Computed values

Within PET-OMat-S (machine-learned potential), Mg2CdZn3Te6 [P3m1] (+2.4% biaxial strain in the (0001) plane, other dimensions held) is found to have a strain energy of 9.609 meV/atom and an average of the two in-plane principal stresses (tension taken as positive) of 1.885 GPa. thortveitite-type Sc2Ge2O7 [C2/m] (+3% biaxial strain in (100), no Poisson relaxation) was studied in optB88-vdW, where its strain energy equals 20.33 meV/atom and its average of the two in-plane principal stresses (tension taken as positive) equals 8.089 GPa. Within CHGNet 0.3.0+D3(BJ) (machine-learned potential), As2SSe2 [R-3m] (-3% (0001) biaxial strain) is found to have a strain energy of 4.286 meV/atom and an average of the two in-plane principal stresses (tension taken as positive) of -1.270 GPa. GaPOS3 [P1] (+1.2% [001] uniaxial strain) was studied in SevenNet-0 (machine-learned potential), where its strain energy equals 0.263 meV/atom and its σ (uniaxial, tension positive) equals 0.325 GPa. inverse perovskite Ti3InN (+4.5% [001] uniaxial strain) was studied in PBEsol (remark: doubtful), where its strain energy equals 4.045 meV/atom. BSi2P [I-42d] (+2.4% [100] uniaxial strain) was studied in r²SCAN, where its strain energy equals 5.547 meV/atom and its σ (uniaxial, tension positive) equals 4.979 GPa. ordered In0.5Al0.5N [R-3m] (+1.6% biaxial strain in (11-20), no Poisson relaxation) was studied in LDA, where its strain energy equals 8.831 meV/atom and its average of the two in-plane principal stresses (tension taken as positive) equals 8.218 GPa. PbBrI [P21/m] (+1% (100) biaxial strain) was studied in rVV10, where its strain energy equals 0.608 meV/atom and its average of the two in-plane principal stresses (tension taken as positive) equals 0.241 GPa. Within GFN1-xTB (tight binding), rock-salt PbSe (+2.4% (110) biaxial strain) is found to have a strain energy of 15.70 meV/atom and an average of the two in-plane principal stresses (tension taken as positive) of 3.917 GPa. Within PBEsol, B1 AlN ([110]–[001] shear strain: +2.4%) is found to have a strain energy of 4.655 meV/atom and a shearing stress (τ) of 7.519 GPa. Within PBEsol, Si4C3Ge [P-43m] (-1.5% (001) biaxial strain) is found to have a strain energy of 5.341 meV/atom and an average of the two in-plane principal stresses (tension taken as positive) of -4.645 GPa. HfSn2O6 [P-31m] (+2.4% strain along the [0001] axis, no transverse cell relaxation) was studied in r²SCAN, where its strain energy equals 5.303 meV/atom and its σ (uniaxial, tension positive) equals 5.795 GPa. KMgPCl6 [P312] (+3.6% (10-10) biaxial strain) was studied in r²SCAN, where its strain energy equals 4.863 meV/atom and its average of the two in-plane principal stresses (tension taken as positive) equals 0.765 GPa. Within PBEsol, AuAlS2 [C2/c] (+1.5% biaxial strain in (001), no Poisson relaxation) is found to have a strain energy of 5.906 meV/atom and an average of the two in-plane principal stresses (tension taken as positive) of 3.272 GPa. BaPdO3 [P63mc] (+1.2% [11-20] uniaxial strain) was studied in r2SCAN+D3(BJ)-ATM+SOC, where its strain energy equals 0.732 meV/atom and its σ (uniaxial, tension positive) equals 1.294 GPa. Within mBEEF, Cs2K2Mg4SbAs3 [I4mm] (-1.5% (001) biaxial strain) is found to have a strain energy of 2.579 meV/atom and an average of the two in-plane principal stresses (tension taken as positive) of -0.870 GPa. ScZn2SbO6 [R3] (+3.6% [0001] uniaxial strain) was studied in MACE-MPA-0 (machine-learned potential), where its strain energy equals 8.115 meV/atom and its σ (uniaxial, tension positive) equals 6.030 GPa. Within vdW-DF2, Ca2In2S5 [P-3m1] (-0.8% (0001) biaxial strain) is found to have a strain energy of 0.996 meV/atom and an average of the two in-plane principal stresses (tension taken as positive) of -0.695 GPa. Within PET-OMAD-S (machine-learned potential), AgAlSiSe4 [I-4] (+2% [001] uniaxial strain) is found to have a strain energy of 1.050 meV/atom and a σ (uniaxial, tension positive) of 0.734 GPa. Within LDA, Ag2SnPbBr6 [Cm] (+1% biaxial strain in the (001) plane) is found to have a strain energy of 0.551 meV/atom and an average of the two in-plane principal stresses (tension taken as positive) of 0.269 GPa. Within LDA, HfTiN2S [I4mm] (+0.5% (001) biaxial strain) is found to have a strain energy of 0.565 meV/atom and an average of the two in-plane principal stresses (tension taken as positive) of 1.047 GPa. SrTiSi2O7 [Cmcm] (+1.5% strain along the [001] axis, no transverse cell relaxation) was studied in SevenNet-l3i5 (machine-learned potential), where its strain energy equals 2.298 meV/atom and its σ (uniaxial, tension positive) equals 3.769 GPa. Within PBEsol, Cs3TlF4 [R3m] (-1% (0001) biaxial strain) is found to have a strain energy of 0.515 meV/atom and an average of the two in-plane principal stresses (tension taken as positive) of -0.323 GPa. TiCu2Al [Fm-3m] (-1.5% [110] uniaxial strain) was studied in EAM (force field), where its strain energy equals -2.450 meV/atom and its σ (uniaxial, tension positive) equals 2.418 GPa.